Computed values

## delta-Pd2Al3, Zn dopant on a Pd site, 1 of 18 replaced
mBEEF results
average DOS within approximately ±0.4 eV of the Fermi level: 0.227 states/eV per atom

## Sc3InN4 (Pm-3m)
HSE06 results
calculated largest energy gap near the Fermi level: 1.393 eV
calculated energy of the lowest unoccupied state relative to the highest occupied state: 1.393 eV

## V3AsN (Cmcm)
HSE06 results
average DOS within approximately ±0.2 eV of the Fermi level: 0.473 states/eV per atom

## La3Co2In4 (No. 143), neutral In on the Co site (9-fold site), supercell of 27 atoms
r2SCAN results
average DOS within approximately ±0.4 eV of the Fermi level: 0.747 states/eV per atom

## TiHfCN (110) (No. 123), 11.0-Å-thick slab
BLYP results
vacuum work function: 2.6 eV

## ScAl5N6 (No. 156), neutral N vacancy (site 2 of 6), 48-atom supercell, referenced to the pure elements
r2SCAN results
formation enthalpy: 4.4 eV

## Fe2Pt3 (010) (No. 43), 6.5-Å-thick slab
HSE06 results
magnetic moment per atom: 1.6 μB/atom

## KTiPSe5 (C2/m), (001) surface, 13.1 Å film
PET-OMAD-S (machine-learned potential) results
specific surface energy: 0.1 J/m2

## MgHfTiO5 (No. 36)
WC results
calculated energy band gap: 3.2 eV

## MoW3Cr2Pd2N2 (No. 69)
PBEsol results
E_f: -0.2 eV/atom

## TaIrO4 (C2/m)
HSE06 results
E_f: -1.9 eV/atom

## NiSi2 (No. 139), Al dopant on a Ni site, -0.75% biaxial strain in the (001) plane, 1/8 doping
PBEsol results
a: 3.783 Å
unit-cell parameter c: 5.630 Å
avg. dopant–NN distance (8 neighbors): 2.460 Å
change in cell volume per atom: 3.358 %

## Ti5CN4 (I4/mmm), (001) surface, 10.6 Å film
HSE12s results
remark: doubtful: it includes the strain energy of another functional's geometry
specific surface energy: 1.6 J/m2

## MgTiF6 (No. 148), Au dopant on a Mg site, 1 of 4 replaced
r2SCAN results
remark: doubtful: the cell may not be fully relaxed
change in cell volume per atom: -5.451 %

## Ta2Nb4C3 (Cm), neutral Nb vacancy (site 1 of 4), 27-atom cell, from the pure elements
PBEsol results
formation enthalpy: 5.0 eV

## Ca2AlNbO6 (P21/c), (010) surface, 10.8 Å film
PBEsol results
EA: 3.1 eV